Calculated properties

Formula & Space group & Theory & a-axis lattice constant [Å] & Lattice constant b [Å] & Cell parameter along the c axis [Å] \\
\hline
BaMnIn4O8 & Imm2, No. 44 & PBE+U & 8.301 & 9.946 & 5.599 \\